First-principles data

Ti2Ni4ZnAl [P-3m1, no. 164], -2.4% uniaxial strain along [1-100] | BEEF-vdW | mean atomic volume: 13 A^3/atom
CaSi4O4 [I41/amd] | MACE-MPA-0 (machine-learned potential) | minimum optical phonon frequency ω_min at the Γ point (imaginary modes negative): -199.1 cm^-1